First-principles data

* GaN (0001) face covered with adsorbed hydrogen, reaction H* + H* → H2(g) (recombinative desorption) at two neighbouring top atoms (Al-H and Ga-H), 0.75 ML H coverage, 1.05 nm² surface cell: rev-vdW-DF2//r2SCAN+rVV10 (remark: r2SCAN+rVV10 missed its lab check on barriers) activation barrier 1.77 eV, reverse barrier (from the adsorbed products) 0.02 eV, overall barrier (largest rise from any state to a later one, desorption included) 1.98 eV
* clean Ge(001)-(2×1) surface, neutral C atom on Ge's site, A = 1.28 nm² per surface cell: r2SCAN+rVV10 (remark: this method missed its lab check) segregation energy from the ninth atomic layer to the sixth atomic layer (negative if favourable) -0.07 eV
* non-polar orthorhombic (Pbcn) HfO2 with Sc on 3.12% of the cation sites and F on 1.56% of the anion sites, stress-free, one quasi-random Hf31ScO63F cell: r2SCAN+rVV10 volume per cation site 36.44 Å³
* isolated Y⁰–Tc⁰ atom pair, pair energy minus the sum of the isolated-atom energies, lowest state found: scalar-relativistic LDA (remark: not checked against measurements) interaction energy (0.7 Å apart) 813.8 eV, interaction energy (0.8 Å apart) 497.2 eV, interaction energy (0.9 Å apart) 300.5 eV, interaction energy (1 Å apart) 180.1 eV, interaction energy (1.1 Å apart) 107.7 eV, interaction energy (1.2 Å apart) 63.74 eV